DFT results

Q: What does r²SCAN give for the (02-21) surface of Sr2BeZn3P4 (P-3m1)?
A: The surface energy is 0.46 J/m2.

Task: estimate the r²SCAN result for the (01-12) facet of Co<sub>2</sub>Fe<sub>3</sub>Mn<sub>3</sub>Zr<sub>4</sub> (R-3m, no. 166).
Answer: surface energy 2.18 J/m2

Task: estimate the r²SCAN result for the (110) facet of DyFO (F-43m, no. 216) (another cut).
Answer: surface energy 1.14 J/m2

Task: estimate the r²SCAN result for the (101) facet of Al<sub>2</sub>O<sub>13</sub>Sn<sub>4</sub>Zr (P2/m, no. 10).
Answer: surface energy 1.50 J/m2

Task: estimate the r²SCAN result for the (10-2) surface of AcTaO4 (P21/c).
Answer: surface energy 0.98 J/m2

Task: estimate the r²SCAN result for the (11-20) facet of Bi<sub>13</sub>O<sub>24</sub>Tm<sub>3</sub> (R3, no. 146) (remark: perhaps lowered by a distortion).
Answer: surface energy 0.50 J/m2

Q: What does r²SCAN give for the (013) facet of Hf<sub>2</sub>O<sub>6</sub>Ti (P2<sub>1</sub>/c, no. 14)?
A: The surface energy is 1.29 J/m2.

Q: What does r²SCAN give for the (10-1) facet of CuErO<sub>6</sub>Y<sub>2</sub> (C2/m, no. 12)?
A: The surface energy is 1.14 J/m2.

Q: What does r²SCAN give for the (10-1) surface of Ca3WO6 (P21/c) (remark: perhaps lowered by a distortion)?
A: The surface energy is 1.23 J/m2.

Q: What does LDA give for the (21-30) facet of RuSc<sub>6</sub>Te<sub>2</sub> (P-62m, no. 189)?
A: The surface energy is 1.17 J/m2.

Q: What does r²SCAN+rVV10 give for the (001) facet of As<sub>2</sub>Ge<sub>3</sub>Sr<sub>16</sub>Te<sub>7</sub> (P1, no. 1) (remark: may be polar)?
A: The surface energy is 0.66 J/m2.

Task: estimate the r²SCAN+rVV10 result for the (102) facet of La<sub>2</sub>Sb (I4/mmm, no. 139).
Answer: surface energy 0.96 J/m2

Q: What does r²SCAN give for the (1-20) surface of AgInZrF8 (P-1)?
A: The surface energy is 0.45 J/m2.

Q: What does r²SCAN give for the (011) facet of Ni<sub>3</sub>Zn<sub>9</sub>Zr (C2/m, no. 12) (no spin)?
A: The surface energy is 1.53 J/m2.

Q: What does r²SCAN give for the (10-11) facet of O<sub>6</sub>Sc<sub>2</sub>W (P321, no. 150)?
A: The surface energy is 1.08 J/m2.

Task: estimate the r²SCAN result for the (211) facet of AlCoY (Imma, no. 74).
Answer: surface energy 1.29 J/m2